Calculated properties

Compound, Symmetry, Case, Functional, Remark, Maximum local spin moment [μB]
Cs2AuMnBr6, I4/mmm, "(100) surface, 11.6 Å film", HSE06, -, 4.106
CdNiF4, Cmmm, "(010)-oriented surface, 10.4 Å slab", r2SCAN, -, 1.756
MgTa2O6, P42/mnm, "Mo substituting for Mg, 1 in 4", r2SCAN, doubtful: two programs disagree under PBEsol, 1.372
Na3Bi (sodium bismuthide), P-3c1, "Si-on-Bi substitution, substitution level 1/6", HSE06, "doubtful: differences from other cells or methods may come from unequal k-meshes, smearings or other settings", 0.207
BaGd2PdO5, P4/mbm, "(101) surface, 6.5 Å film", HSE06, -, 6.935
LiCrGe2O6, C2/c, "(001) surface, 10.2 Å film", HSE12, -, 2.549
VFeF6, R-3, -, r²SCAN+rVV10, -, 4.096
UWB4, Cmmm, -, HSE03, doubtful, 1.544
NiAsO2, P1, -, r2SCAN, not the ground state, 1.616
KSmF4, Pnma, "(001) surface, 15.3 Å film", HSEsol, -, 4.892
Li2TlMnBr6, P-1, "(100)-oriented surface, 20.8 Å slab", HSE06, -, 4.065
LiNbO3-type zinc metastannate, R3c, "Re-on-Zn substitution, substitution level 1/8", HSE06, "doubtful: differences from other cells or methods may come from unequal k-meshes, smearings or other settings", 1.756
Rb2IrO2F4, C2/m, -, HSE06, "doubtful: the cells may be in different spin or electronic states, so their differences needn't come from the stated change", 0.371
RbCaVI2Cl4, C2, -, HSE06, -, 1.922
SmSF, P4/nmm, -, HSE06, -, 4.924
SbTaO4, Pnna, "Mo-on-Ta substitution, substitution level 1/8", r2SCAN, doubtful, 0.500